DFT results

1. corundum (alumina), Zn dopant on an Al site complexed with a Zr dopant on an Al site, charge +1, spin 1/2, about C1 symmetry, nucleus: Al with 6 O at 1.85 to 1.96 Å, 1.93 Å from the atom with the most spin: r²SCAN on HSE06 geometries (remark: the isotropic part lacks core polarization) ²⁷Al Fermi contact coupling A_iso -13.4 MHz, ²⁷Al anisotropic hyperfine constant b (A∥ = a + 2b) 0.63 MHz
2. aluminum nitride, Be dopant on an Al site complexed with a Ge dopant on an Al site, charge -1, spin 1/2, about Cs symmetry, nucleus: Al with 4 N at 1.89 to 1.90 Å, 5.19 Å from the atom with the most spin, mean of 2 alike: PBEsol on HSE06 geometries (remark: this charge is never the stable one; rough, as it's sensitive to the k-mesh; the isotropic part lacks core polarization) ²⁷Al Fermi contact coupling A_iso 24.7 MHz, ²⁷Al anisotropic hyperfine constant b (A∥ = a + 2b) 0.34 MHz